Simulation summary

According to HISS, a neutral Si-on-Mo antisite defect (Si(Mo)) in hexagonal C3 Mo1 Si2 [P6_3mc] (48-atom supercell) has a DOS near EF (about ±0.4 eV) of 0.209 states/eV per atom.